{"compound": "4H-SiC(0001), with one H on each top Si atom, after replacing 1.0 H per nm² by Cl", "system": "0.98 nm² cell", "method": "r2SCAN+rVV10", "remark": "on the hexagonally stacked one of this polytype's two terraces; this method missed its lab check on level shifts", "Ev of the slab's upper half relative to E_vac [eV]": -6.54, "LUMO energy of the top half of the slab with respect to the vacuum level [eV]": -3.46}